Computed values

With PW91, we obtain for the (0 0 1) face of Cu3Ni2 (space group #12) (d_slab = 10.6 Å) a work function of 4.5 eV.
Calculations on the (1 0 0) face of Mo2Ta2W (space group #12) (d_slab = 13.1 Å) with PBE yield a work function of 4.0 eV.
With PBEsol, we obtain for the (1 1 0) face of FeMnNi (space group #107) (d_slab = 8.6 Å) (remark: doubtful: the cells may be in different spin or electronic states, so their differences needn't come from the stated change) a work function of 4.4 eV.
As measured, Te (P3121) has a work function of 4.7 eV (polycrystal, preferred literature value). With r²SCAN+D3(BJ), we obtain for the (0001) surface of Te (space group P3121) (10.0 Å film) a work function of 4.6 eV.
Calculations on the (0 1 0) face of ordered Hf0.5Ti0.5Si (space group #11) (d_slab = 3.7 Å) with LDA yield a work function of 4.4 eV.
With PBE, we obtain for the (1 0 0) face of NiRu (space group #12) (d_slab = 8.3 Å) a work function of 4.9 eV.
Calculations on the (100) surface of Fe2Co5 (space group C2/m) (3.9 Å film) with PBE yield a work function of 4.5 eV.
Calculations on the (110) surface of RuAl2 (space group I4/mmm) (4.4 Å film) with PBEsol yield a work function of 4.6 eV.
With PBE, we obtain for the (110) surface of TiNbRu2 (space group P4/mmm) (4.3 Å film) a work function of 4.0 eV.
With PBE, we obtain for the (001) surface of CoNiGeSi (space group P21/m) (5.9 Å film) a work function of 4.3 eV.
Calculations on a (111) film of Ni3Pt (≈8 Å thick, Pt → Mn substitution at the outermost Pt sites) with PBE yield a work function of 4.9 eV.
With PBEsol, we obtain for the (0 1 0) face of NiPdSi2 (space group #26) (d_slab = 5.8 Å) a work function of 4.3 eV.